r²SCAN predicts that an O atom (bonded to 1 In, 1 Ga and 1 Zn at 1.82 to 2.17 Å) (the higher in coupling of 2 such) in In-Ga-Zn oxide (amorphous, 5:1:3 metal atomic ratio) (pristine structure from quench run 6) (remark: such values missed their lab check; a learned potential made the glass) has a ¹⁷O NMR quadrupolar coupling parameter C_Q of 5.78 MHz and an asymmetry parameter of the nuclear quadrupole interaction of 0.10.
LAK on r2SCAN geometries gives an O atom (bonded to 1 In and 2 Ga; 3.60 Å from the defect) at interstitial H (charge +1; as a hydroxyl; nearest metals Ga at 2.4 Å, Ga at 2.5 Å, In at 2.5 Å, Ga at 2.6 Å and In at 2.8 Å) in In-Ga-O in the amorphous phase (In:Ga at. ratio 1:2) (remark: such values missed their lab check; a learned potential made the glass) a ¹⁷O NMR quadrupolar coupling parameter C_Q of 4.74 MHz.